formula & symmetry & system & method & avg. NN distance (S) [Å] & avg. NN distance (Se) [Å] \\
\hline
Cu$_{2}$C$_{2}$N$_{2}$SeS & Pm & superlattice with 3/3 periodicity & hybrid DFT (HSE06) & 1.667 & 1.816 \\